Simulation summary

- a-In-Ga-O (cation ratio In:Ga = 2:1), In atom (bonded to 7 O at 2.08 to 2.38 Å), defect-free, quenched sample 8: LAK on r2SCAN geometries (remark: such values missed their lab check, which had only other elements; a learned potential made the glass) quadrupole coupling C_Q of ¹¹⁵In -254 MHz
- a-In-Zn-O (cation ratio In:Zn = 5:1), In atom (bonded to 4 O at 2.03 to 2.15 Å), defect-free, quenched sample 7: LAK on r2SCAN geometries (remark: such values missed their lab check, which had only other elements; a learned potential made the glass) quadrupole coupling C_Q of ¹¹⁵In -241 MHz